compound & space group & case & method & remark & ΔH$_f$ [eV atom⁻¹] & measured \\
\hline
WReTe$_4$ & - & nanosheet & DFT (PBE) & doubtful & 0.02 & - \\
CdS & P$\bar{6}$m2, #187 & - & PBE+D3(BJ) & - & -0.42 & CdS (P63mc): formation enthalpy = -161.9 kJ/mol (single crystal, 298 K) \\